[LDA] pyrite-type iron ditelluride (Pa3̄): energy relative to the Pnnm structure = 51.24 meV/atom
[PBE+D3(BJ)] rutile-type calcium bromide: energy relative to the Pnnm structure = 7.76 meV/atom
[MACE-MPA-0 (machine-learned potential)] MnS2 (Fd-3m): energy relative to the Pnnm structure = -20.32 meV/atom
[LDA (VWN)] CoTe₂ (cobalt ditelluride) (P6₃/mmc) (remark: doubtful: it includes the strain energy of another functional's geometry): energy relative to the Pnnm structure = 148.0 meV/atom
[rSCAN] PtGe₂ (platinum digermanide) (P6/mmm) (remark: doubtful: it includes the strain energy of another functional's geometry): energy relative to the Pnnm structure = 694.7 meV/atom
[PBEsol+D3(BJ)] fluorite-type SrCl2 (Fm-3m) (remark: doubtful: it includes the strain energy of another functional's geometry): energy relative to the Pnnm structure = -82.24 meV/atom
[SevenNet-l3i5 (machine-learned potential)] CuS2 (Pa-3), started as Pa-3 (remark: doubtful: it includes the strain energy of another functional's geometry): energy relative to the Pnnm structure = -5.29 meV/atom
[WC] InSe (indium monoselenide) (Pnnm), initial structure: P21/c (remark: doubtful: it includes the strain energy of another functional's geometry): energy relative to the Pnnm structure = -0.31 meV/atom